First-principles data

[HSE06] TaNiB [Cmcm, orthorhombic], DFT-r2SCAN optimised structure, c0 < a0 < b0: average carrier speed at the Fermi level = 5.28 ×10⁵ m/s